Computed values

| crystal | system | functional | remark | transition-state energy relative to that on the clean surface, both referenced to the gas phase [eV] |
|---|---|---|---|---|
| elementary step N2O* → NO* + N* on Ru(0001) precovered with 1.9 cyclopentadienyl groups per nm² | in-plane cell area 1.59 nm² | RPBE//rev-vdW-DF2 | the clean surface's value is doubtful; the clean surface's cell may differ in width | -0.06 |
| the reaction CCO* → C2* + O* on Mo(321) precovered with 18.9 O per nm² | 1.11 nm² cell | RPBE//rev-vdW-DF2 | the layer has a lower arrangement that the search missed; the barrier may be too high, as the path starts above the reactants' lowest state; the surface itself rearranges; counts from the reactant's rearranged layer; the top may be too high, as its layer is in a higher form than the reactant's; may include a further rebuilding of the surface | 7.50 |